Within r²SCAN, Vac_Ba^{0} in BaPtP2 (space group P2/m, no. 10) (32-atom supercell, referenced to the pure elements) is found to have a defect formation energy of 3.46 eV.

Within TM, a neutral Pd vacancy in SrMgPdSi2 (space group I-4m2) (25-atom cell, from the pure elements) (remark: doubtful: it includes the strain energy of another functional's geometry) is found to have a defect formation energy of 2.21 eV.

Within r²SCAN, Si_Pt^{0} (site 2 of 3) in Ca2MgPt4Si3 (space group P-4m2, no. 115) (30-atom supercell, referenced to the pure elements) is found to have a defect formation energy of 1.78 eV.

Within PET-OMat-S (machine-learned potential), Vac_Pt^{0} in SrYPt2Ga2 (space group C2/m, no. 12) (24-atom supercell, referenced to the pure elements) is found to have a defect formation energy of 2.55 eV.

A neutral Hf vacancy (site 1 of 2) in Hf4NbC5 (space group C2/m) (30-atom cell, from the pure elements) was studied in r²SCAN, where its defect formation energy equals 9.55 eV.

Within GAM, Vac_Al^{0} in Heusler HfCu2Al (space group Fm-3m, no. 225) (32-atom supercell, referenced to the pure elements) is found to have a defect formation energy of 3.90 eV.

Within GGA-PBEsol, Ni_Zr^{0} in Zr3PtNi2Zn3 (space group P31m, no. 157) (27-atom supercell, referenced to the pure elements) is found to have a defect formation energy of 2.13 eV.

Within MS0, Vac_S^{0} in Zr2PdS4 (space group I41/amd, no. 141) (28-atom supercell, referenced to the pure elements) (remark: doubtful: it includes the strain energy of another functional's geometry) is found to have a defect formation energy of 3.71 eV.

Ca_i^{0} in CaSc2In9 (space group P4/mmm, no. 123) (24-atom supercell, referenced to the pure elements) was studied in HSE (remark: doubtful: it includes the strain energy of another functional's geometry), where its defect formation energy equals 2.24 eV.

A neutral Hf vacancy in Hf2AgZn2 (space group P4/mbm) (30-atom cell, from the pure elements) was studied in PET-OMAD-S (machine-learned potential), where its defect formation energy equals 2.59 eV.

Vac_B^{0} in Nb2FeB2 (space group P4/mbm, no. 127) (30-atom supercell, referenced to the pure elements) was studied in r²SCAN+rVV10, where its defect formation energy equals 3.03 eV.

Pb_Cd^{0} in Pb2CdSe3 (space group P-3m1, no. 164) (24-atom supercell, referenced to the pure elements) was studied in DFT-LDA (remark: doubtful: it includes the strain energy of another functional's geometry), where its defect formation energy equals -0.30 eV.

Within r²SCAN, Vac_P^{0} in Ru3P2 (space group P-3m1, no. 164) (P-rich limit, 30-atom supercell) is found to have a defect formation energy of 4.41 eV.

Vac_In^{0} in U2Rh2In (space group P4/mbm, no. 127) (30-atom supercell, referenced to the pure elements) was studied in HSE (remark: doubtful: it includes the strain energy of another functional's geometry), where its defect formation energy equals 2.30 eV.

Within HSE, W_Mo^{0} in WMoRu5Co (space group Amm2, no. 38) (32-atom supercell, referenced to the pure elements) (remark: doubtful: it includes the strain energy of another functional's geometry) is found to have a defect formation energy of -0.11 eV.

Within r²SCAN, Vac_Si^{0} (next to 2 Ge and 2 Si) in GeSi2 (space group P2/m, no. 10) (Ge-rich limit, 48-atom supercell) is found to have a defect formation energy of 3.48 eV.

Within GGA-PBEsol, Vac_S^{0} (next to 1 Mg and 3 Y) in Mg2Y3CrS8 (space group R-3m, no. 166) (28-atom supercell, referenced to the pure elements) is found to have a defect formation energy of 4.04 eV.

Vac_In^{0} in Rh2NiInB (space group P4/mmm, no. 123) (30-atom supercell, referenced to the pure elements) was studied in DFT-LDA (remark: doubtful: it includes the strain energy of another functional's geometry), where its defect formation energy equals 4.31 eV.

Within GGA-PBEsol, Al_Mg^{0} (next to 2 Cu and 10 Mg) in Mg14CuAl (space group P-6m2, no. 187) (48-atom supercell, referenced to the pure elements) (remark: doubtful: a reported test of magnetic order or of stability may not show what is said of it) is found to have a defect formation energy of 0.01 eV.

Vac_N^{0} (site 1 of 4) in Sn3Si3N8 (space group C2, no. 5) (28-atom supercell, referenced to the pure elements) was studied in mBEEF (remark: doubtful: it includes the strain energy of another functional's geometry), where its defect formation energy equals 1.93 eV.

A neutral Sn vacancy in AgSn4 (space group C2/m) (30-atom cell, Sn-rich) was studied in HSE (remark: doubtful: it includes the strain energy of another functional's geometry), where its defect formation energy equals 0.62 eV.

Within r²SCAN, a neutral Al vacancy (site 4 of 4) in ScGaAl4N6 (space group P3m1) (36-atom cell, from the pure elements) is found to have a defect formation energy of 9.00 eV.

Vac_Pd^{0} in Ca3Pd2 (space group P4/mbm, no. 127) (Ca-rich limit, 30-atom supercell) was studied in vdW-DF3-opt2 (remark: doubtful: it includes the strain energy of another functional's geometry), where its defect formation energy equals -0.02 eV.

Within MACE-MPA-0 (machine-learned potential), Vac_Ge^{0} (site 1 of 2) in HfTiGe2O8 (space group Imm2, no. 44) (24-atom supercell, referenced to the pure elements) is found to have a defect formation energy of 9.93 eV.

Within HSE, C_i^{0} in Ir3Pt (space group I4/mmm, no. 139) (Pt-rich limit, 32-atom supercell) (remark: doubtful: it includes the strain energy of another functional's geometry) is found to have a defect formation energy of 1.92 eV.

Vac_P^{0} in Al6PAs3Sb2 (space group P3m1, no. 156) (48-atom supercell, referenced to the pure elements) was studied in r²SCAN, where its defect formation energy equals 3.89 eV.

Within GGA-PBEsol, a neutral Rb vacancy in RbKBrI (space group P4/mmm) (32-atom cell, from the pure elements) is found to have a defect formation energy of 4.64 eV.

A neutral Zn vacancy (site 3 of 3) in Mg3CdZn3O7 (space group Cm) (28-atom cell, from the pure elements) was studied in r²SCAN, where its defect formation energy equals 6.36 eV.

Within optPBE-vdW, Vac_In^{0} (site 2 of 4) in In4GaAs3Sb2 (space group Cm, no. 8) (30-atom supercell, referenced to the pure elements) (remark: doubtful: it includes the strain energy of another functional's geometry) is found to have a defect formation energy of 1.92 eV.

S_i^{0} in TaW3S2Se6 (space group P-6m2, no. 187) (48-atom supercell, referenced to the pure elements) was studied in rev-vdW-DF2 (remark: doubtful: it includes the strain energy of another functional's geometry), where its defect formation energy equals 1.71 eV.

Vac_Ga^{0} (site 2 of 2) in Ga6AlAs7 (space group R3, no. 146) (42-atom supercell, referenced to the pure elements) was studied in r²SCAN+rVV10 (remark: doubtful: it includes the strain energy of another functional's geometry), where its defect formation energy equals 3.76 eV.

A neutral Al vacancy in TaFe2Al (space group P4/mmm) (32-atom cell, from the pure elements) was studied in r²SCAN, where its defect formation energy equals 5.05 eV.